Computed values

At the r2SCAN+rVV10 level, a Ga atom (bonded to 3 C, and to O of the surface) of intact adsorbed GaEt3 on clean monoclinic ZrO2(-111) surface (coverage 0.75 per nm²) shows a smallest bond length d(Ga–C) of 1.99 Å, a longest Ga–C bond of 2.06 Å, a distance from adsorbate Ga to the bonded surface O atom of 1.95 Å and a height along the surface normal, measured from the adsorbate-free slab's topmost heavy atom of 1.8 Å.